{"compound": "monoclinic (P21/c) HfO2 with Si on 3.12% of the cation sites", "system": "stress-free, one quasi-random Hf31SiO64 cell", "method": "GGA-PBEsol", "remark": "not checked against measurements", "mean optical dielectric constant": 4.91}
{"compound": "low-density a-InGaZnO₄ (ρ = 5.53 g/cm³)", "system": "Zn atom (bonded to 5 O; 3.67 Å from the defect) at interstitial H (charge +1; as a hydroxyl; nearest metals In at 2.6 Å, In at 2.6 Å, Zn at 2.8 Å, Ga at 3.0 Å and Ga at 3.0 Å)", "method": "LAK on r2SCAN geometries", "remark": "such values missed their lab check; a learned potential made the glass", "⁶⁷Zn quadrupole coupling constant (C_Q) [MHz]": -12.4}
{"compound": "transition state of the gas-phase abstraction Ru(C6H6)(chd) + CH3 → Ru(cyclo[CH2CHCHCHCHCH])(C6H6) + CH4", "system": "doublet path; chd: 1,3-cyclohexadiene", "method": "ωB97X-D3(BJ)", "breaking carbon–hydrogen bond distance [Å]": 1.27, "Mayer bond order of the breaking C–H bond": 0.57, "r_C–H (forming bond) [Å]": 1.43, "MBO of the forming C–H bond": 0.48}
{"compound": "a-In-Ga-Zn-O (In:Ga:Zn = 2:1:2) containing an H_i defect", "system": "charge 0, with H bonded to Zn at 1.69 Å, In at 2.04 Å, and 2.35 Å from the nearest O", "method": "r²SCAN", "remark": "a learned potential made the glass", "Bader net charge on hydrogen [e]": -0.25}
{"compound": "beta-Si₃N₄", "space_group": "P6₃/m", "system": "Au replacing Si (AuSi), net spin 1 μB at charge 0 and 0 μB at charge -1", "method": "DD-r2SCAN", "remark": "the spin is unsure; such values missed their lab check", "vertical emission energy for radiative capture of an electron by the defect in charge state 0 [eV]": 4.54, "vertical absorption energy for exciting an electron from the defect at charge -1 to the conduction band [eV]": 5.80, "classical (Franck-Condon) emission energy for radiative hole capture at charge -1 [eV]": 1.15, "vertical photoionization energy for hole emission from charge state 0 [eV]": 2.41}
{"compound": "substitutional H on an O site in amorphous indium zinc oxide (In/Zn = 1/5)", "system": "charge 0, with H bonded to Zn at 1.75 Å, Zn at 1.87 Å, and 2.94 Å from the nearest O", "method": "r²SCAN", "remark": "a learned potential made the glass", "Bader net charge on hydrogen [e]": -0.46}
{"compound": "gas-phase dissociative electron attachment e⁻ + EtC≡CEt → CH3CHCCCH2CH3⁻ + H", "system": "parent molecule: 3-hexyne", "method": "PBE0-D3(BJ)//ωB97X-D3(BJ)", "remark": "not checked against measurements", "thermochemical threshold at 0 K [eV]": 2.99}
{"compound": "TiN(100), N/Ti-terminated: cyclo[CH₂CH₂CH₂CH₂CH₂CH]* → cyclo[CH₂CH₂CH₂CH₂CHCH]* + H*", "method": "rev-vdW-DF2", "remark": "this method missed its lab check", "energy barrier for the surface reaction from the adsorbed initial state [eV]": 1.12}
{"compound": "amorphous phase of In-Ga-Zn-O with 2:1:1 cation stoichiometry", "system": "Zn atom (bonded to 4 O; 3.32 Å from the defect) at interstitial H (charge -1; as H on metal; nearest metals Zn at 1.6 Å, Ga at 1.8 Å, In at 3.0 Å, In at 3.2 Å and Zn at 3.3 Å)", "method": "r²SCAN", "remark": "not checked against measurements; a learned potential made the glass; usually not the lowest form at this charge; without the cell's charged background, about 0.2 eV higher per unit of positive charge; with the core hole its sign may differ", "initial-state chemical shift of the Zn 1s binding energy from its mean in the defect-free film [eV]": 0.08, "Zn 1s binding energy shift without final-state effects, relative to the same atom in the absence of the defect [eV]": 0.08}
{"compound": "reaction N₂H₄* + Cl* → NH₂NH* + HCl* on Rh(111) precovered with 4.0 Cl per nm²", "system": "1.01 nm² cell", "method": "rev-vdW-DF2", "remark": "this method missed its lab check on clean surfaces' barriers", "barrier height from the separately adsorbed reactants [eV]": 1.31, "ETS(covered) − ETS(clean), both relative to the gas phase [eV]": 0.09}
{"compound": "an extra Al atom in amorphous SiOCN with 11% H", "system": "mean over cells' lowest sites", "method": "HSE06 on r2SCAN geometries", "remark": "not checked against measurements; the glass is a bond-switching model", "(3+/1+) defect level above the top of the valence band [eV]": 1.07, "(1+/0) defect level above the top of the valence band [eV]": 3.49}
{"compound": "MIM capacitor with TiN(001) electrodes, amorphous HfO₂ and amorphous SiO₂ dielectrics and 1.7 added O per nm²", "system": "Al on N's site (2.3 Å into the amorphous HfO2 from the electrode's outer plane; nearest its centre are Al at 0.0 Å, O at 1.9 Å and O at 1.9 Å) in a stack", "method": "PBEsol on r2SCAN geometries", "remark": "atoms' shifts narrowly missed their lab check; one small model of the interface; includes a wider rearrangement of the stack; atoms move off their sites", "change in Hf 4f binding energy on introducing the defect (initial-state model, 2-atom average at 3.1 Å from the defect centre) [eV]": 0.32, "Ti 2p ΔBE due to the defect (initial state, single atom, r = 3.1 Å from the defect centre) [eV]": -0.54, "Ti 2p ΔBE due to the defect (initial state, single atom, r = 3.2 Å from the defect centre) [eV]": -0.45, "Ti 2p ΔBE due to the defect (initial state, single atom, r = 3.3 Å from the defect centre) [eV]": -0.31, "Ti 2p ΔBE due to the defect (initial state, single atom, r = 3.4 Å from the defect centre) [eV]": -0.64, "N 1s ΔBE due to the defect (initial state, single atom, r = 3.6 Å from the defect centre) [eV]": 0.03}
{"compound": "4H-SiC", "system": "pair made of a missing Si atom and O at an interstitial site (v_Si–Oᵢ), 4H polytype, charge -1, spin 1/2, on the hexagonal site of Si, about Cs symmetry, nucleus: Si with 4 C at 1.87 to 1.90 Å, 4.56 Å from the atom with the most spin, mean of 2 alike", "method": "HSE", "atomic spin population (Voronoi partitioning) [electrons]": 0.008, "PAW-sphere s spin population of the atom [electrons]": 0.001, "local p-channel spin population (PAW-sphere projection) [electrons]": 0.003, "d-orbital spin population in the atom's PAW sphere [electrons]": 0.001}
{"compound": "H-terminated Si(001)-(2×1)", "system": "reaction H* + H* → H2(g) (recombinative desorption; both atoms leave one Ge atom) with both atoms from the first of two neighbouring top atoms that aren't dimerised (GeH-H and GeH-H), 2.36 nm² cell", "method": "r2SCAN+rVV10", "transition-state interatomic distance of the H–H bond made in the reaction [Å]": 1.21, "R(Ge-H) in the transition-state geometry, shorter of the two bonds broken [Å]": 1.59, "TS bond length of the longer of the two Ge–H bonds that are cleaved [Å]": 1.71, "lower bound on the TS imaginary frequency [cm⁻¹]": 1131}
{"compound": "interstitial O in amorphous In-Ga-O with an In/Ga atomic ratio of 3/1", "system": "at a site where it rests at charge 0 as a peroxide ion, with O bonded to Ga at 1.96 Å, In at 2.20 Å, and O bonded to Ga at 1.88 Å, In at 2.56 Å", "method": "HISS", "remark": "a learned potential made the glass; not checked against measurements, and a related check on crystals missed; a single hole may be bound too weakly; one site in one model", "effective electron correlation energy (U) [eV]": -0.98}
{"compound": "F⁻ attack on SiF₃-CH(SiH₃)₂ (a cluster representing SiC or SiCO) with Si–C cleavage in water", "system": "3 further explicit waters, etchant at 1 mol/L, associative path", "method": "ωB97M-V/C-PCM//B3LYP-D4", "remark": "this method missed its lab check; the change with temperature is unreliable", "log10 of the per-bond transition state theory rate in s⁻¹ at 80 °C in 1 M etchant": -4.5}